DFT results

* clean TiN(100) surface, reaction MoCl5 → MoCl4* + Cl* at a full inhibitor layer of butylphosphonic acid (bound by BuPO3H2 → PC4H10O3* + ½ H2; 5.6 per nm²), less one molecule per cell,, 1.78 nm² cell: rev-vdW-DF2//r²SCAN+rVV10 (remark: not checked against measurements; an unconfirmed saddle) apparent activation energy relative to the separated reactants -0.38 eV, ΔE_TS, inhibited minus uninhibited surface, each at its best site 4.45 eV
* amorphous Si3N4, surface groups: 4.3 NH2/nm² + 4.3 NH/nm², reaction N-[C3H7Cl2Si]* + HfCp(NMe2)3 → N-Hf(C5H5)(NMe2)2* + [C3H7Cl2Si]NMe2 (HfCp(NMe2)3 = (cyclopentadienyl)tris(dimethylamido)hafnium) at a full inhibitor layer of trichloro(propyl)silane (bound by Si(nPr)Cl3 + H* → SiC3H7Cl2* + HCl; 2.6 per nm²), 1.16 nm² cell: HSE06-D3(BJ)//r²SCAN+rVV10 (remark: not checked against measurements; from a constrained structure, not a true saddle; its edge-sharing tetrahedra may be unusually reactive; one patch of a glass that a learned potential made; the slab has a lower form) apparent activation energy relative to the separated reactants 6.53 eV, activation barrier relative to the adsorbed state 7.35 eV
* pristine Ru(0001), reaction Ru(dmbd)(CO)3 → Ru(dmbd)(CO)3* (between the inhibitors; Ru(dmbd)(CO)3 = tricarbonyl(2,3-dimethylbutadiene)ruthenium) at a full inhibitor layer of acetylacetone (enol) (bound by Hacac → C5H7O2* + ½ H2; 2.5 per nm²), less one molecule per cell,, 1.57 nm² cell: rev-vdW-DF2//r²SCAN+rVV10 (remark: not checked against measurements; the top may be a constrained point on the way into the layer) apparent activation energy relative to the separated reactants -0.19 eV, activation barrier relative to the adsorbed state 0.49 eV
* a-Al2O3 with a surface OH coverage of 7.2 per nm², reaction O-H* + MoCl5 → O-MoCl4* + HCl at a full inhibitor layer of isopropanol (bound by iPrOH + OH* → C3H7O* + H2O; 3.6 per nm²), less one molecule per cell,, 1.11 nm² cell: r²SCAN+rVV10 (remark: not checked against measurements; one patch of a glass that a learned potential made; the slab has a lower form) apparent activation energy relative to the separated reactants -0.27 eV, activation barrier relative to the adsorbed state 0.73 eV, ΔE_TS, inhibited minus uninhibited surface, each at its best site 1.04 eV, E(adsorbed products) − E(separated reactants) -0.99 eV, energy of the separated products relative to the separated reactants -0.80 eV
* pristine W(110), reaction Hf(MeCp)2Me(OMe) → Hf(MeCp)2(OMe)* + Me* (Hf(MeCp)2Me(OMe) = methoxo(methyl)bis(methylcyclopentadienyl)hafnium) at a full inhibitor layer of 3-hexyne (bound by hexyne → C6H9* + ½ H2; 3.4 per nm²), 1.48 nm² cell: rev-vdW-DF2//r²SCAN+rVV10 (remark: not checked against measurements) apparent activation energy relative to the separated reactants 2.41 eV, activation barrier relative to the adsorbed state 3.04 eV, ΔE_TS, inhibited minus uninhibited surface, each at its best site 4.95 eV
* amorphous HfO2 with 6.7 OH per nm², reaction HfCl4 → HfCl3* + Cl* at a full inhibitor layer of 2,2,6,6-tetramethyl-3,5-heptanedione (enol) (bound by Hthd + OH* → C11H19O2* + H2O; 1.7 per nm²), 1.19 nm² cell: ωB97M-V//r²SCAN+rVV10 (remark: not checked against measurements; from a constrained structure, not a true saddle; one patch of a glass that a learned potential made; the top may be a constrained point on the way into the layer) apparent activation energy relative to the separated reactants 0.60 eV, ΔE_TS, inhibited minus uninhibited surface, each at its best site 3.15 eV
* amorphous SiO2 with 4.1 OH per nm², reaction O-H* + RuCpEt(CO)2 → O-RuEt(CO)2* + CpH (RuCpEt(CO)2 = dicarbonyl(cyclopentadienyl)(ethyl)ruthenium), 1.45 nm² cell: r²SCAN+rVV10 (remark: this method missed its lab check on barriers; one patch of a glass that a learned potential made; the reference surface relaxed to a lower form; the slab has a lower form) apparent activation energy relative to the separated reactants 0.49 eV